Computed values

| formula | symmetry | functional | remark | ω$_{max}$(Γ) [cm^-1] |
|---|---|---|---|---|
| tetragonal In$_{2}$Se$_{5}$ | I4/m | DFT-PBEsol | without LO-TO splitting | 237 |
| rhombohedral In$_{3}$Ga$_{2}$P$_{4}$Sb | R3m | DFT-PBEsol | without LO-TO splitting | 350 |
| hexagonal ZrTa$_{2}$NbN$_{4}$ | P-6m2 | DFT-PBEsol | without LO-TO splitting | 667 |
| monoclinic La$_{2}$AlSi | P2$_{1}$/m | DFT-PBEsol | without LO-TO splitting | 344 |
| tetragonal Sc$_{5}$AuCu$_{4}$ | P4/mmm | PET-OMAD-S (machine-learned potential) | without LO-TO splitting | 236 |
| NbCoNiAl | F-43m | PET-OMat-S (machine-learned potential) | without LO-TO splitting | 300 |
| Co2Ni2InSb | P-6m2 | SevenNet-0 (machine-learned potential) | not the ground state; without LO-TO splitting | 212 |
| hexagonal FrScSe$_{2}$ | P6$_{3}$/mmc | PET-MAD-S 1.6 (machine-learned potential) | without LO-TO splitting | 280 |